ωB97M-V/C-PCM//B3LYP-D4 predicts that the aqueous cleavage of the Si-N bond of Si(OH)3-NHBH2 (a cluster model of SiBN) by water (helped by H3PO4) (3 further explicit waters, etchant at 1 mol/L, direct path with no adduct) (remark: this method missed its lab check) has a Gibbs energy of the reactant complex relative to the separated reactants (25 °C) of 32.6 kJ/mol, a Gibbs energy of the transition state relative to the separated reactants (Si-O forms and Si-N breaks, 25 °C) of 94.1 kJ/mol and a Gibbs energy of the product complex relative to the separated reactants (25 °C) of -11.8 kJ/mol. r²SCAN-D4/SMD//B3LYP-D4 gives HF2⁻-mediated Al–N bond breaking with NH4⁺ participation in the AlN model compound Al(OH)2(H2O)-NHAl(OH)2(H2O) in water (3 further explicit waters, etchant at 1 mol/L, its parts already together, a path on which the metal first binds the new group) (remark: this method missed its lab check; includes the metal's uptake of water; the metal may hold too few waters; forms with a further bridge, which can be much lower, were left out) a Gibbs energy of the reactant complex relative to the separated reactants (25 °C) of -16.3 kJ/mol, a Gibbs energy of the first transition state relative to the separated reactants (Al-F forms and H transfer, 25 °C) of 1.1 kJ/mol, a Gibbs energy of the first intermediate relative to the separated reactants (with the bond whole and a new group other than water on the metal, 25 °C) of -48.2 kJ/mol, a Gibbs energy of the second transition state relative to the separated reactants (Al-F forms, 25 °C) of -17.0 kJ/mol, a Gibbs energy of the second intermediate relative to the separated reactants (with the bond whole and a new group other than water on the metal, 25 °C) of -70.1 kJ/mol and a Gibbs energy of the third transition state relative to the separated reactants (Al-N breaks, 25 °C) of -29.9 kJ/mol.